## polar orthorhombic hafnium oxide in Pca21, #29, Hf-site La adjacent to Hf-site Y (LaHf–YHf), charge -1, spin 1/2, about C1 symmetry, nucleus: La with 8 O at 2.29 to 3.08 Å, part of the defect, 2.29 Å from the atom with the most spin
PBEsol on HSE06 geometries results
remark: this charge is never the stable one; the electron may be partly the host's own
net spin on the atom (in its Voronoi cell): 0.038 electrons

## HZO (HfZrO4) in Pc, #7, Hf-site Cr (CrHf), polar orthorhombic phase, Hf and Zr in alternate (001) planes, charge -1, spin 3/2, about C1 symmetry, nucleus: Zr with 7 O at 2.04 to 2.27 Å, 3.36 Å from the atom with the most spin
r²SCAN on HSE06 geometries results
net spin on the atom (in its Voronoi cell): 0.002 electrons

## 4H-silicon carbide in P63mc, #186, Si-site Ga adjacent to C-site O (GaSi–OC), 4H polytype, charge 0, spin 1/2, on the hexagonal site of Si and the quasi-cubic site of C, about C1 symmetry, nucleus: Si with 3 C at 1.85 Å, with the most spin
DFT-HSE06 results
net spin on the atom (in its Voronoi cell): 0.376 electrons
net s spin on the atom (in its PAW sphere): 0.028 electrons
net p spin on the atom (in its PAW sphere): 0.170 electrons
net d spin on the atom (in its PAW sphere): -0.001 electrons

## diamond cubic Si in Fd-3m, Au on Si's site next to In on Si's site, charge +1, spin 1/2, about Cs symmetry, nucleus: Si with 3 Si at 2.34 to 2.35 Å and 1 Au at 2.40 Å, with the most spin
DD-PBE0 on HSE06 geometries results
net spin on the atom (in its Voronoi cell): 0.178 electrons

## baddeleyite (zirconia), Zr-site La adjacent to O-site N (LaZr–NO), charge +3, spin 1/2, on the O site with 3 Zr at a mean 2.09 Å, about C1 symmetry, nucleus: Zr with 7 O at 2.02 to 2.30 Å and 1 N at 2.58 Å, 2.58 Å from the atom with the most spin
PBEsol on HSE06 geometries results
net spin on the atom (in its Voronoi cell): 0.008 electrons

## tetragonal rutile tin dioxide, Sn-site Nb adjacent to Sn-site Zn (NbSn–ZnSn), charge +1, spin 1, about C1 symmetry, nucleus: Sn with 6 O at 2.03 to 2.08 Å, 4.7 Å from the atom with the most spin
PBEsol on HSE06 geometries results
remark: not a gapped ground state in this method
net spin on the atom (in its Voronoi cell): -0.001 electrons